Calculated properties

DD-r2SCAN gives substitutional zinc on the titanium site (Zn(Ti)) in anatase (titanium dioxide) (net spin 1 μB at charge +1 and 0 μB at charge 0) (remark: the same atoms are lower as another defect; such values missed their lab check) an effective phonon energy ħΩ in charge state +1, along the +1/0 configuration coordinate of 38 meV, a lattice relaxation energy in charge state 0, starting from the relaxed structure of charge state +1 of 1.53 eV, a Huang–Rhys factor S for relaxation in charge state 0 from the geometry of charge state +1 of 32, an effective phonon energy ħΩ in charge state 0, along the +1/0 configuration coordinate of 43 meV and a free-to-bound emission linewidth at 0 K (electron capture in charge state +1) of 0.62 eV. r²SCAN predicts that Hf on Si's site next to interstitial F in alpha-quartz SiO2 (P3221) (net spin 0 μB at charge +1 and 1 μB at charge 0, in a metastable form at charge +1) (remark: the same atoms are lower as another defect; one vibration describes it poorly; one charge would lose its carrier to a band; such values missed their lab check) has an effective phonon energy ħΩ in charge state +1, along the +1/0 configuration coordinate of 26 meV, a Huang–Rhys factor S for relaxation in charge state 0 from the geometry of charge state +1 of 140, an effective phonon energy ħΩ in charge state 0, along the +1/0 configuration coordinate of 24 meV and a free-to-bound emission linewidth at 0 K (electron capture in charge state +1) of 0.97 eV. HSE06 predicts that N on O's site in rutile GeO2 (P42/mnm) (net spin 1 μB at charge +2 and 0 μB at charge +1, in a metastable form at charge +2) (remark: one charge is never the lowest (negative U); such values missed their lab check) has an effective phonon energy ħΩ in charge state +2, along the +2/+1 configuration coordinate of 35 meV, a lattice relaxation energy in charge state +1, starting from the relaxed structure of charge state +2 of 2.15 eV, a Huang–Rhys factor S for relaxation in charge state +1 from the geometry of charge state +2 of 39, an effective phonon energy ħΩ in charge state +1, along the +2/+1 configuration coordinate of 52 meV and a free-to-bound emission linewidth at 0 K (electron capture in charge state +2) of 0.66 eV. HSE06 gives substitutional zinc on the zirconium site (Zn(Zr)) in baddeleyite (zirconium dioxide) (net spin 2 μB at charge +2 and 1 μB at charge +1) (remark: the same atoms are lower as another defect; one charge is never the lowest (negative U); such values missed their lab check) an effective phonon energy ħΩ in charge state +2, along the +2/+1 configuration coordinate of 27 meV, a lattice relaxation energy in charge state +1, starting from the relaxed structure of charge state +2 of 1.37 eV, a Huang–Rhys factor S for relaxation in charge state +1 from the geometry of charge state +2 of 39, an effective phonon energy ħΩ in charge state +1, along the +2/+1 configuration coordinate of 31 meV and a free-to-bound emission linewidth at 0 K (electron capture in charge state +2) of 0.51 eV.